formula; space group; case; theory; phonon mean free path at 50% cumulative lattice thermal conductivity at room temperature (BTE, machine-learning potential) [nm]
ThNiSn; F-43m; temperature: 300; Boltzmann equation in PET-OMat (on a structure that the potential relaxed and DFT didn't); 28.5